Simulation summary

Au-Cu-Sn compound Au₂CuSn₄ (C2/m) / HSE06 hybrid DFT / density of electronic states g(E) within roughly 0.2 eV on either side of the Fermi level: 0.290 states/eV per atom
HfNi₂Si₂ (hafnium nickel silicide) (I4/mmm), (100) surface plane, d_slab = 3.7 Å / r2SCAN meta-GGA / density of electronic states g(E) within roughly 0.2 eV on either side of the Fermi level: 0.507 states/eV per atom
Ti₂TaC₂N (P3̄m1) / N12 / density of electronic states g(E) within roughly 0.2 eV on either side of the Fermi level: 0.363 states/eV per atom
Ti-Au-Zn compound TiAu₂Zn₂ (Cmcm) / DFT (PBEsol) / density of electronic states g(E) within roughly 0.2 eV on either side of the Fermi level: 0.399 states/eV per atom
BaFeSi₃ (barium iron silicide), (100)-cut slab, approximately 8 Å thick, indexed in the unit cell of the ordered structure / DFT-LDA / density of electronic states g(E) within roughly 0.2 eV on either side of the Fermi level: 0.899 states/eV per atom / spin polarisation in the vicinity of the Fermi level: -26.37 % / largest local magnetic moment (spin contribution): 1.759 μB
Ca-Zn-Al compound Ca₄Zn₂Al (R3̄m) / r2SCAN meta-GGA / density of electronic states g(E) within roughly 0.2 eV on either side of the Fermi level: 0.707 states/eV per atom
Sr-Mg-Ag-Zn compound SrMgAgZn (R3m) / r2SCAN meta-GGA / density of electronic states g(E) within roughly 0.2 eV on either side of the Fermi level: 0.532 states/eV per atom / average v_F: 6.577 10⁵ m/s
Ta-W compound Ta₅W (P4/mmm), (110) surface plane, d_slab = 6.9 Å / DFT (PBEsol) / density of electronic states g(E) within roughly 0.2 eV on either side of the Fermi level: 1.103 states/eV per atom
Sc₅HfN₄ (scandium hafnium nitride) (C2/m), (100) surface plane, d_slab = 13.4 Å / SG4 / density of electronic states g(E) within roughly 0.2 eV on either side of the Fermi level: 0.469 states/eV per atom
La-Au-Ag compound La₃Au₂Ag₃ (P6̄2m), (101̄0) surface plane, d_slab = 6.4 Å / r2SCAN meta-GGA (remark: doubtful) / density of electronic states g(E) within roughly 0.2 eV on either side of the Fermi level: 0.705 states/eV per atom
Sc-Ir-Ga-Al compound Sc₃IrGa₂Al₃ (P6̄2m), (101̄0) surface plane, d_slab = 23.0 Å / DFT (PBEsol) / density of electronic states g(E) within roughly 0.2 eV on either side of the Fermi level: 0.519 states/eV per atom
Nb-W compound NbW (Fd3̄m), (111) surface plane, d_slab = 7.4 Å / DFT (PBEsol) / density of electronic states g(E) within roughly 0.2 eV on either side of the Fermi level: 1.116 states/eV per atom